Computed values

Calculations on Ta_i in monoclinic HfO2 (q = 0, S = 1/2, approximately C1 symmetry) with r2SCAN on HSE06 geometries yield a net spin on all the Hf atoms of 0.37 electrons, a net spin on all the O atoms of 0.27 electrons and a net spin on all the Ta atoms of 0.37 electrons.